Q: What does r²SCAN give for an added W atom in Ti2N (P4_2/mnm, tetragonal) (in a Ti site, the original Ti pushed off it)?
A: The magnetic moment of W is 0 μB, the relaxation volume is 11.1 Å³ and the shortest W-N distance is 2.05 Å.

Task: estimate the LDA on rescaled PBEsol geometries result for the solute W on the (111) surface of Rh (Fm-3m) (unreconstructed, with the B step (close-packed, with a triangular microfacet), on the vicinal (332) surface with terraces 12.3 Å wide, one W per 8.0 Å of step, with W as an adatom on the terrace, in an hcp hollow).
Answer: magnetic moment of W 0.0 μB

Q: What does RPBE on rescaled PBEsol geometries give for the W impurity on the (0001) surface of Ru (P6_3/mmc, hexagonal) (substitutional W on a top-layer Ru site at the bottom of the B-type step (close-packed, triangular microfacet), one every 8.1 Å along the step, unreconstructed stepped (01-19) surface with alternating A/B steps and terraces averaging 10.5 Å wide)?
A: The magnetic moment of W is 0.0 μB.